Computed values

Task: estimate the DFT-PBEsol result for an ordered substitutional alloy with Cd occupying 1/8 of the In sites in indium phosphide InP (F-43m) (F-43m In7CdP8 cell, zero net charge, (111)[11-2] shear deformation with all other strains free to relax) (remark: not checked against measurements; another distortion may set in much earlier; earlier instabilities weren't tested).
Answer: ideal shear strength (first peak of the true stress) 3.71 GPa, engineering shear strain at the peak stress 35 % and change in the ideal shear strength from the pure host's -6.7 %

Task: estimate the DFT-r2SCAN result for the indium arsenide InAs (F-43m) (relaxed shear on the (111) plane in the [11-2] direction at a fixed hydrostatic pressure of −2 GPa, stress and strain measured from equilibrium at that pressure) (remark: not checked against measurements).
Answer: ideal shear strength (first peak of the true stress) 4.20 GPa and engineering shear strain at the peak stress 38.5 %

Task: estimate the DFT-PBEsol result for the copper iodide CuI (F-43m) (under (111)[1-10] shear, all other stress components relaxed) (remark: the same calculation in r2SCAN missed its lab check; another distortion may set in much earlier).
Answer: ideal shear strength (first peak of the true stress) 2.78 GPa